Computed values

formula  system  theory  remark  binding energy for (S(O)–Si(Hf))′′ from S(O)^× + Si(Hf)′′ (positive = bound) [eV]
monoclinic HfO2  complex of a substitutional sulfur impurity at the oxygen site and a substitutional silicon impurity at the hafnium site  DFT-HSE06  some electrons of S_O–Si_Hf(-2) may be the host's own; some electrons of Si_Hf(-2) may be the host's own; a level of S_O–Si_Hf may be missing  1.05